Simulation summary

Calculations on Ti2SiGe (Pmma) with r2SCAN meta-GGA (remark: doubtful: it includes the strain energy of another functional's geometry) yield a ΔE_f of -0.43 eV/atom.

With PW91, we obtain for orthorhombic Hg2Cd2SeSTe2 (Pmm2, no. 25) a ΔE_f of -0.39 eV/atom.